First-principles data

With DFT-HSE06, we obtain for Ag4Pt7 in No. 12 a density of states within about 0.4 eV of the Fermi level of 0.556 states/eV per atom. Calculations on magnesium replacing silicon in HP3-silicon disulfide (substitution level 1/8) with DFT-r2SCAN yield a calculated widest gap near the Fermi level of 3.321 eV and a calculated gap between filled and empty levels of 0.000 eV. With DFT-PBEsol, we obtain for Au2Ca3Sr4 in No. 12 (remark: without LO-TO splitting) a highest zone-center phonon of 178 cm-1. With r²SCAN+rVV10, we obtain for a neutral carbon vacancy defect in CrRbC2O6 in No. 148 (supercell of 40 atoms) a net spin moment of the cell of 8 μB and a largest spin moment on one atom of 2.581 μB. Calculations on Hg3ZnBa8O12 in No. 1 with DFT-HSE06 yield an energy of mixing from Ba2ZnO3 and Ba2HgO3 in the C2/c structure of 5.818 meV/atom. Calculations on arsenic replacing selenium in Fe3Sr2O3Se2 in No. 55 (substitution level 1/8) with r²SCAN+rVV10 (remark: doubtful: it includes the strain energy of another functional's geometry) yield a substitution energy of 1.2 eV. Calculations on SrAgCu2 in R3m with MS0 yield a density of states within about 0.2 eV of the Fermi level of 0.365 states/eV per atom and a mean Fermi velocity of 7.068 10⁵ m/s. With HISS, we obtain for silicon replacing gallium (site 1 of 3) in GaMn in No. 166 (substitution level 1/13) (remark: doubtful) a net spin moment of the cell of 45.49 μB.